ordered W<sub>0.5</sub>Mo<sub>0.5</sub>S<sub>0.75</sub>Se<sub>1.25</sub> [No. 156], Sb<sub>Mo</sub> center (next to 6 Se), sublattice concentration 1/6; GFN1-xTB (tight binding) (remark: doubtful: it relaxed to a cell whose proportions differ from the given one's by over 8%); calculated energy gap between occupied and unoccupied states 0.000 eV
InAlO<sub>3</sub> [No. 161]; GGA-PBEsol; orientationally averaged effective hole mass (harmonic average) 2.686 m0; G<sub>VRH</sub> 101.8 GPa; E<sub>VRH</sub> 257.1 GPa; second-order elastic constant C<sub>11</sub> 375.9 GPa; second-order elastic constant C<sub>12</sub> 155.3 GPa; second-order elastic constant C<sub>13</sub> 92.36 GPa
Ba2PbAs2 [Cmc21]; MACE-MPA-0 (machine-learned potential) (remark: without LO-TO splitting); highest phonon wavenumber at q = 0 (without LO–TO splitting) 144 cm-1
BaPbTiSnO<sub>6</sub> [No. 44]; GGA-PBE; B<sub>0</sub> 56 GPa
cubic ZrN, Hf<sub>Zr</sub> center, sublattice concentration 1/16; GGA-PBE; lattice parameter a 4.593 Å; mean dopant-site bond length (CN = 6) 2.259 Å; ΔV<sub>atom</sub>/V<sub>atom</sub> -0.192 %
MgB2Si2 [P21/c], neutral Si-on-Mg antisite, 30-atom cell, from the pure elements; MACE-MPA-0 (machine-learned potential); E<sub>form</sub> 1.3 eV
BaPb3 [R-3m], (0001) surface, 14.3 Å film; r2SCAN meta-GGA; workfunction 3.1 eV
NbMoCo<sub>4</sub> [No. 216], Ta<sub>Nb</sub> center, sublattice concentration 1/4; GGA-PBEsol; density of states N(E) averaged over approximately E<sub>F</sub> ± 0.4 eV 1.649 states/eV per atom
LiMgCo<sub>12</sub>P<sub>8</sub> [No. 187]; GGA-PBEsol (remark: doubtful: it includes the strain energy of another functional's geometry); mixing energy relative to MgCo<sub>6</sub>P<sub>4</sub> and LiCo<sub>6</sub>P<sub>4</sub> in the P-6m2 structure -1.439 meV atom⁻¹
ordered Sn<sub>0.25</sub>Ge<sub>0.75</sub>Se<sub>0.25</sub>S<sub>0.25</sub>Te<sub>0.5</sub> [No. 6]; GLLB-SC; calculated band gap 1.1 eV
Na<sub>2</sub>S(1 1 0) [No. 225], 15.8 Å slab; GGA-PBE (remark: doubtful: it includes the strain energy of another functional's geometry); γ<sub>surf</sub> 0.4 J m⁻²
BiSb(11-20) [No. 160], 9.0 Å slab; GGA-PBE; electron affinity (EA) 4.2 eV
KCu<sub>4</sub>S<sub>3</sub> [No. 123], Br<sub>S</sub> center (8-fold site), sublattice concentration 1/12; SevenNet-l3i5 (machine-learned potential); energy of substitution -0.3 eV
SnBiSbTe4 [R3m], sheet, 1 layer; DFT-LDA (remark: doubtful); electron affinity (EA) 4.5 eV
ordered Mn<sub>3</sub>Si<sub>0.75</sub>Ge<sub>0.25</sub> [No. 221]; PW91 (remark: doubtful); density of states N(E) averaged over approximately E<sub>F</sub> ± 0.4 eV 0.794 states/eV per atom; spin polarization ratio near the Fermi energy 74.35 %; highest spin magnetic moment among all atomic sites 2.328 μ_B
Pd4Si3Ge [Pm]; GGA-PBEsol; volume 15 A^3/atom
In2Ga4PAs5 [Pm]; GGA-PBEsol; calculated energy gap between occupied and unoccupied states 0.000 eV
Ga<sub>5</sub>AlP<sub>6</sub> [No. 1], neutral Cu<sub>i</sub> center, supercell of 24 atoms; GGA-PBE; greatest distance moved by any host atom 0.072 Å
InGa<sub>2</sub>N<sub>3</sub> [No. 156], neutral In<sub>Ga</sub> center (site 4 of 4), supercell of 36 atoms; GGA-PBEsol; mean radial shift ⟨Δr⟩ of the defect's first neighbours (negative if inward) 0.160 Å; greatest distance moved by any host atom 0.171 Å
ordered RbBSe<sub>1.25</sub>S<sub>1.75</sub> [No. 1]; MS2 (remark: doubtful: it includes the strain energy of another functional's geometry); heat of formation -0.8 eV per atom
ordered Mg<sub>0.5</sub>Zn<sub>0.5</sub>SiO<sub>3</sub> [No. 146]; rigid-ion Morse (force field); G<sub>VRH</sub> 78.34 GPa; E<sub>VRH</sub> 207.1 GPa; second-order elastic constant C<sub>11</sub> 369.2 GPa; second-order elastic constant C<sub>12</sub> 159.9 GPa; second-order elastic constant C<sub>13</sub> 82.16 GPa; second-order elastic constant C<sub>33</sub> 364.0 GPa
Nb2GeSe [Imm2]; PET-MAD-S 1.6 (machine-learned potential); B<sub>0</sub> 151 GPa
MoFePtNi(1 1 0) [No. 99], 3.8 Å slab; GGA-PBE; density of states N(E) averaged over approximately E<sub>F</sub> ± 0.2 eV 0.972 states/eV per atom; spin polarization ratio near the Fermi energy -40.08 %; highest spin magnetic moment among all atomic sites 3.010 μ_B
SnSTe [No. 156], ultrathin sheet, number of layers: 1; PBEsol+D3 (remark: doubtful); workfunction 5.6 eV
PbSnSTe(11-20) [No. 160], 4.3 Å slab; PW91; ionization energy 4.7 eV
Ag<sub>2</sub>CuAl<sub>9</sub> [No. 123], neutral B<sub>i</sub> center, 24-atom simulation cell, with respect to the elemental phases; PET-OMAD-S (machine-learned potential); E<sub>form</sub> 0.8 eV
ordered Sn<sub>0.5</sub>Si<sub>0.25</sub>Ge<sub>0.25</sub>O<sub>2</sub> [No. 71]; DFT-LDA; B<sub>0</sub> 244 GPa
ordered GaTe<sub>0.125</sub>Se<sub>0.375</sub>S<sub>0.5</sub>, ultrathin sheet; r2SCAN meta-GGA; calculated band gap 2.4 eV
As2SeS2 [Cm]; PBE+D4; volume 21 A^3/atom
GeBi<sub>2</sub>I<sub>2</sub> [No. 166], ultrathin sheet, number of layers: 1; PBE+D3(BJ); mean nearest-neighbor separation 3.060 Å; geometric thickness (center to center of the outermost atoms) 7.323 Å; lattice parameter a 4.302 Å
Sn2PbS3 [P-3m1], (10-10) surface, 14.5 Å film; HSEsol; calculated band gap 1.2 eV
CoNiSi<sub>4</sub> [No. 123], Zn<sub>Co</sub> center, sublattice concentration 1/4; TPSS (remark: doubtful: it includes the strain energy of another functional's geometry); energy of substitution 3.7 eV